Computed values

At the TASK on r2SCAN geometries level, the 3C polytype of SiC (F-43m) with indium substituting for 3.12% of the silicon at a dopant density of 1.5×10²¹ cm⁻³ (periodic array of neutral dopants, at the undoped r2SCAN lattice, no spin-orbit coupling) (remark: not checked against measurements; its carriers are neither clearly free nor bound) shows a total moment μ_tot per dopant of 0.69 Bohr magnetons, a local magnetic moment of In of 0.05 Bohr magnetons and a spin magnetic moment on the atoms coordinating In of 0.18 Bohr magnetons.
At the PBE0-D3(BJ)//ωB97X-D3(BJ) level, the gas-phase dissociative ionization e⁻ + [LiH]2 → LiH⁺ (as loosely held pieces) + LiH + 2 e⁻ (remark: not checked against measurements) shows a thermodynamic threshold (T = 0 K) of 9.62 eV.
According to r2SCAN+rVV10, antipolar o-ZrO2 (Pbca) with 9.38% of cation sites occupied by Al and 9.38% by V (stress-free, one quasi-random Zr26Al3V3O64 cell) has an effective coordination number of Al of 4.9, a d_mean(Al), bond length of 1.905 angstrom, an effective coordination number of Zr of 6.7, a d_mean(Zr), bond length of 2.139 angstrom, an effective coordination number of V of 4.2 and a d_mean(V), bond length of 1.807 angstrom.
According to DFT-PBEsol, Gd/Nb co-substituted ZrO2 (monoclinic, P21/c) with cation fractions of 12.5% and 12.5%, respectively (stress-free, one quasi-random Zr24Gd4Nb4O64 cell) has an εr^S (static, mean) of 22.5, a lowest principal static κ at fixed strain of 17.8, a middle eigenvalue of the static dielectric tensor at fixed strain of 23.6 and a largest principal low-frequency dielectric constant, clamped (fixed strain) of 26.1.
According to B3LYP-D4/C-PCM, the aqueous cleavage of the In-O bond of In(OH)2(H2O)-OIn(OH)2(H2O) (a cluster model of In2O3) by HF2⁻ (3 further explicit waters, etchant at 1 mol/L, a path on which the metal first binds the new group) (remark: this method missed its lab check; the metal has fewer neighbors than in many solids, so may react far more easily than its film; the metal may hold too few waters; ωB97M-V's barriers on metals are below measured ones; forms with a further bridge, which can be much lower, were left out) has a ΔG(lower → upper point) at T = 25 °C using the barrier-determining pair from ωB97M-V of 29.3 kJ/mol.
According to transition-state theory on HSE06-D3(BJ)//r2SCAN+rVV10, the reaction O-H* + SiHCl3 → O-SiHCl2* + HCl on methylated amorphous SiO2 as a model for SiOCH, with 2.8 Si–CH3 nm⁻² and 1.4 OH nm⁻² (1.45 nm² cell, gas at 10 Pa) (remark: r2SCAN+rVV10 missed its lab check on sticking probabilities; a higher saddle may lie on the way; one patch of a glass that a learned potential made; the slab may have a lower form) has an Ea(from adsorbed state, 250 °C) in the Arrhenius rate law of 0.91 eV, a log10 k_fwd (k_fwd in s⁻¹, adsorbed reactant) at 250 °C of 2.4, a log10 of the reverse rate constant in s⁻¹ at 250 °C of -0.1 and a log10 of the reactive uptake coefficient at 250 °C of -8.5.
According to DFT-PBEsol, substitutional P on Si sites at the (113) twin boundary of C54-TiSi2 (one solute atom per 0.72 nm², with a the shortest axis and c the longest) (remark: not checked against measurements) has a solute binding energy at the most stable site relative to a substitutional site in bulk TiSi2, negative if bound of -0.20 eV.
At the DLPNO-CCSD(T)/CBS//B3LYP-D4 plus ωB97M-V/SMD solvation level, H2O2 + GeHF(SiH3)2 → H2O + GeHF(SiH3)(OSiH3) (in water) (undissociated molecules at 1 mol/L in pure water, no explicit solvent) (remark: checked against only a few measurements) shows a Gibbs free energy of reaction at 25 °C of -451.8 kJ/mol.
At the HSE06 on r2SCAN geometries level, an O atom (bonded to 1 In and 2 Zn; to 2 In and 2 Zn without the defect; 3.22 Å from the defect) at an O vacancy (charge 0; the missing O was bonded to 3 In and 1 Zn; nearest metals In at 1.5 Å, In at 2.0 Å, Zn at 2.8 Å, In at 2.8 Å and In at 3.3 Å) in low-density amorphous structure of InGaZnO4 at 5.24 grams per cubic centimetre (remark: such values missed their lab check; a learned potential made the glass) shows a ¹⁷O QCC (C_Q) of 4.77 MHz.
According to r2SCAN+rVV10, a single Cu adatom on Mo(110) with Mn in a quarter of its top layer (remark: not checked against measurements; the added element's arrangement is assumed) has a surface migration energy by the hopping mechanism, easiest direction of 0.369 eV.
According to optB88-vdW//rev-vdW-DF2, the elementary step SiH3CH3* + * → SiH2CH3* + H* on CoSi2(111) with Si termination (remark: the same calculation in rev-vdW-DF2 missed its lab check) has an energy barrier for the surface reaction from the adsorbed initial state of 0.50 eV and a transition-state level on the energy profile, with the gas-phase reactant as zero of 0.16 eV.
According to HSE06 on r2SCAN geometries, a Ga atom (neighbours O at 1.83, 1.83, 1.84 and 1.86 Å; nearest metal Zn at 3.09 Å; 4.48 Å from the defect) at an O vacancy (charge +1; the missing O was bonded to 3 Ga; nearest metals Ga at 1.8 Å, Ga at 1.8 Å, Ga at 2.4 Å, Ga at 3.3 Å and Zn at 3.4 Å) in In-Ga-Zn oxide (amorphous, 1:2:1 metal atomic ratio) (remark: a learned potential made the glass; this form is never the stable one in HSE06) has a s-orbital spin population in the atom's PAW sphere of 0.001 electrons, a p-orbital spin population in the atom's PAW sphere of 0.001 electrons and a net spin of d character in the atom's projector augmented-wave sphere of 0.001 electrons.